First-principles data

## gaseous (SiH2O)3⁺, doublet, cation of: cyclotrisiloxane
ωB97X-D3(BJ) results
shortest Si–O bond length: 1.577 Å
length of the longest Si–O bond: 1.715 Å
shortest Si–H bond length: 1.466 Å
length of the longest Si–H bond: 1.570 Å

## a-InGaZnO4 (low density, 4.75 g/cc), Zn atom (bonded to 4 O; 3.08 Å from the defect) at an O vacancy holding one H (charge -1; as H on metal; the missing O was bonded to 1 In, 1 Ga and 2 Zn; nearest metals Zn at 1.7 Å, Ga at 2.0 Å, Zn at 2.3 Å, In at 2.5 Å and Zn at 3.2 Å)
LAK on r2SCAN geometries results
remark: such values missed their lab check; a learned potential made the glass; it may ionize in a larger cell; metals trap two of the electrons, and in HSE06 such forms are almost never as stable as charge +1; the sign means little, as η is near 1
zinc-67 quadrupolar coupling C_Q: 24.7 MHz

## Al(N(CH3)2)3Cl on the Al termination of Al3Ta(110)
r2SCAN+rVV10//rev-vdW-DF2 results
remark: the same calculation in rev-vdW-DF2 missed its lab check
E_form (ref. Al(s), CH4(g), NH3(g), HCl(g), H2(g)): 1.20 eV

## gas-phase dissociative ionization e⁻ + TaEt → Ta + C2H5⁺ + 2 e⁻
ωB97M-V//ωB97X-D3(BJ) results
remark: not checked against measurements; an atom's spin-orbit lowering may be too small
0 K thermochemical limit for the reaction: 10.25 eV

## Si(OEt)4 adsorbed on Si(100)-(2×1), with one OH and one H on each dimer, and every OH on the same side of the row, coverage 0.85 per nm², intact
r2SCAN+rVV10 results
substrate deformation energy E_def,sub: 0.19 eV
energy cost of distorting the adsorbate from its free geometry to its adsorbed geometry: 0.06 eV
adsorbate-slab interaction energy, excluding deformation energies: -1.19 eV
nonlocal vdW term of the adsorption energy: -0.46 eV

## elementary step RuF5* + AlH2* → RuF4* + AlH2F* on Al-terminated RuAl(100)
optB88-vdW//rev-vdW-DF2 results
remark: this method puts whole depositions too far uphill
reaction energy relative to isolated adsorbed species, without coadsorbate interactions: -2.18 eV

## amorphous form of Ga2O3, Ga atom (neighbours O at 1.86, 1.87, 1.88 and 1.89 Å; nearest metal Ga at 3.12 Å; 2.38 Å from the defect) at interstitial H (charge 0; as unbonded H; nearest metals Ga at 2.4 Å, Ga at 2.7 Å, Ga at 2.8 Å, Ga at 2.9 Å and Ga at 3.0 Å)
HSE06 on r2SCAN geometries results
remark: a learned potential made the glass; this form is never the stable one in HSE06
s-orbital spin population in the atom's PAW sphere: -0.003 electrons
on-site p spin magnetisation within the PAW radius: -0.002 electrons
atomic d spin population ρd within the PAW radius: 0.004 electrons

## atomic Cl adsorbed on fluorinated monoclinic ZrO2(-111), with 18.0 F per nm², coverage 0.75 per nm²
RPBE-D3//r2SCAN+rVV10 results
remark: not checked against measurements; the surface is metastable, as it has a lower form
E_ads (negative for stable adsorption): -0.12 eV
binding energy relative to ½ Cl2 (negative = more stable than ½ Cl2): 1.18 eV